First-principles data

4H-SiC [P6_3mc, no. 186], Be_C defect, at a cubic (k) C lattice site, total spin moment 1 μB in the +3 charge state and 0 μB in the +2 charge state by HSE06 (remark: it has rearranged away from the named sites) => transition level above valence band (+3/+2) 0.78 eV, transition level below conduction band (+3/+2) 2.36 eV
m-HfO2, H_i–H_i pair, energetically preferred configuration in each charge state by DD-r2SCAN (remark: the pair may not be bound; not checked against measurements) => transition level above valence band (+2/0) 3.89 eV, pressure coefficient of the transition level's height above the valence band (+2/0) 13 meV/GPa, pressure coefficient of the transition level's depth below the conduction band (+2/0) -5 meV/GPa
molybdenum adatom on a free-standing trigonal-prismatic (2H) MoS2 monolayer by r2SCAN+rVV10 (remark: the same atoms are lower as another defect; such values missed their lab check) => transition level above valence band (+1/0) 1.12 eV, transition level below conduction band (+1/0) 0.65 eV, transition level relative to the vacuum level (+1/0) -5.04 eV, transition level above valence band (0/-1) 1.90 eV, transition level below conduction band (0/-1) -0.13 eV, transition level relative to the vacuum level (0/-1) -4.26 eV